First-principles data

| Crystal | Space group | Case | Theory | Result | lab value |
|---|---|---|---|---|---|
| ordered Hf0.8Zr0.2Se2 | P-3m1, #164 | - | PBE+D3(BJ) | a-axis lattice constant 3.719 angstrom; lattice parameter c 30.35 angstrom; ρ_calc 7.287 g/cm³; average distance from each atom to its closest neighbor 2.670 angstrom | - |
| Sn5Si3 | P3m1 | at 2 GPa | GGA-PBE | a-axis lattice constant 4.300 angstrom; lattice parameter c 14.34 angstrom; ρ_calc 4.901 g/cm³; average distance from each atom to its closest neighbor 2.595 angstrom; avg. NN distance at the Sn site (4 neighbors) 2.730 angstrom | - |
| ordered Hf0.25Zr0.25Ti0.5N | Pmmm, #47 | -1.2% (100) biaxial strain | GGA-PBEsol | a-axis lattice constant 3.129 angstrom; unit-cell parameter b 4.331 angstrom; lattice parameter c 6.142 angstrom; ρ_calc 8.408 g/cm³; average distance from each atom to its closest neighbor 2.166 angstrom; minimum distance from Hf to its nearest neighbors 2.165 angstrom | - |
| wurtzite mercuric telluride | P63mc, #186 | - | GGA-PBE | a-axis lattice constant 4.701 angstrom; lattice parameter c 7.718 angstrom; ρ_calc 7.379 g/cm³; average distance from each atom to its closest neighbor 2.882 angstrom; minimum distance from Hg to its nearest neighbors 2.882 angstrom; distance from mercury to the furthest atom in its first coordination sphere 2.890 angstrom | HgTe (F-43m): density = 8.17 g/cm³ |